NbSi2 [P6222], Ga migration by the interstitial mechanism | r²SCAN | magnetic moment of the gallium atom in the minimum-energy configuration 0 Bohr magnetons | ground-state relaxation volume 20.1 Å3 | shortest Ga-Si distance in the lowest-energy state 2.26 Å | shortest Ga-Nb distance in the lowest-energy state 2.52 Å